Calculated properties

TASK run on Ga-site vacancy close to the interface of Si₃N₄ on the polar Al₀.₂₅Ga₀.₇₅N faces, 3.2 Å into the Al0.25Ga0.75N from interface 1, the metal face, (0001), of Al0.25Ga0.75N against Si3N4 (remark: one site in one model; one charge is only metastable; the defect moves or rebonds away from this site; includes a wider rearrangement of the stack; a broken-symmetry spin state; the same calculation in HSE06 missed its lab check) finished: Et − Ev (+2/+1), Al₀.₂₅Ga₀.₇₅N = -0.21 eV